First-principles data

Sc2S3 [P-3m1], sheet, 1 layer; HSE06+D3; average nearest-neighbor distance: 2.520 Å; vertical height h between the lowest and highest atoms: 5.837 Å; a: 3.716 Å
cubic TaCr2 [Fd-3m, No. 227], chromium-site zirconium, 1 in every 16 substituted; TM (remark: doubtful: it includes the strain energy of another functional's geometry); substitution energy E_sub: 1.6 eV
orthorhombic Ca2Zn4Al3Sn [C222, No. 21]; MACE-MPA-0 (machine-learned potential); average volume per atom: 20 Å³/atom
orthorhombic InSb3S6 [Cmc21, No. 36], 2D sheet, 1L; r2SCAN+D3(BJ); heat of formation: -0.3 eV per atom
gamma-molybdenum monocarbide; PBEsol+DMFT; max. long-lived d moment (PM state): 0.085 μ_B; maximum instantaneous local moment of a d shell: 1.703 μ_B
monoclinic Li2AgVS3Se [Cm, No. 8]; SCAN (remark: doubtful: it includes the strain energy of another functional's geometry); mixing energy relative to Ag3VS3Se and Li3VS3Se in the R3m structure: -11.97 meV/atom
TaMoSi2C4 [P3m1], (11-20) surface, 7.8 Å film; rev-vdW-DF2; work function Φ: 4.7 eV
trigonal Ca3YAl8 [P3m1, No. 156], neutral interstitial boron atom, 36-atom supercell, elemental reference states; DFT-PBEsol; ΔEf: 1.6 eV